SrTi2B2O7 (space group R32) was studied in DFT-PBEsol, where its average volume per atom equals 16 Å³/atom.
SnSiO4 (space group P-421m) (on the lattice of SnGeO4) was studied in DFT-PBE (remark: doubtful), where its mean clamped-ion dielectric constant equals 4.691 and its zero-frequency electronic refractive index (directional average) equals 2.166.
A 2D form of GaSe (uniaxial strain of +3% in the sheet plane, transverse to the shortest primitive vector, no Poisson relaxation) was studied in DFT-PBE, where its average nearest-neighbor distance ⟨dNN⟩ equals 2.488 angstrom, its thickness between the outermost atoms equals 4.763 angstrom, its shortest Se–X distance (X in the first shell) equals 2.505 angstrom and its longest Se bond length in the first coordination shell equals 2.527 angstrom.
ordered Ge0.375Si0.625 (space group Cm, #8) (uniaxial [100] strain of -0.75%) was studied in PBE0@PBE, where its computed energy gap equals 1.6 eV.
Within DFT-PBE, Mn2FeSi (space group Fm-3m) (remark: not the ground state) is found to have a total magnetic moment per atom of 0.5 Bohr magnetons per atom.
Pb2SnSe3 (space group P-3m1) (at 4 GPa) was studied in MACE-MPA-0 (machine-learned potential) (remark: without LO-TO splitting), where its maximum zone-center phonon frequency (no LO-TO splitting) equals 170 1/cm.
Au (space group Fm-3m) was studied in WC+SOC, where its DOS at the Fermi level equals 0.312 states/eV per atom and its mean magnitude of the group velocity on the Fermi surface equals 12.59 10⁵ m/s.
TiNbN2 (space group P4/mmm) (-2.4% biaxial strain in the (001) plane, other dimensions held) was studied in DFT-PBEsol, where its average nearest-neighbor distance ⟨dNN⟩ equals 2.103 angstrom, its shortest N–X distance (X in the first shell) equals 2.103 angstrom and its longest N bond length in the first coordination shell equals 2.142 angstrom.
Within DFT-PBEsol, SbGa3O6 (space group R3, #146) is found to have a CBM effective mass of 0.55 m0.
Within Stillinger-Weber (force field), Cd6S3Se2Te (space group Cm) is found to have a Voigt–Reuss–Hill shear modulus of 32.70 GPa and a Young's modulus E in the Hill approximation of 81.88 GPa.
MgZn2Se3 (space group P3m1) was studied in MACE-MPA-0 (machine-learned potential), where its lowest optical phonon frequency at Γ (imaginary shown as negative) equals 29.70 1/cm.
Within rSCAN, In2GaAlO6 (space group P-6m2, #187) is found to have a computed Eg^dir of 2.761 eV.
Within MACE-MPA-0 (machine-learned potential), SrPbZr2O6 (space group Pmm2) (remark: without LO-TO splitting) is found to have a maximum zone-center phonon frequency (no LO-TO splitting) of 719 1/cm.
L12 NbRu3 (space group Pm-3m) (at 7.5 GPa) was studied in DFT-PBEsol, where its lowest optical phonon frequency at Γ (imaginary shown as negative) equals 153.2 1/cm.
YSc2InN4 (space group P4mm, #99) was studied in MACE-MPA-0 (machine-learned potential), where its average volume per atom equals 13 Å³/atom.
ZrRuSi (space group P-62m, #189) was studied in DFT-PBEsol, where its electronic DOS in a window of about ±0.2 eV centered on the Fermi energy equals 0.464 states/eV per atom.